Simulation summary

ZnPd3Ca4 (#140) was studied in DFT-r2SCAN, where its volume equals 22.3 Å³ per atom.
Within DFT-r2SCAN, Al3ZnBa4 (#25) is found to have a volume of 36.9 Å³ per atom.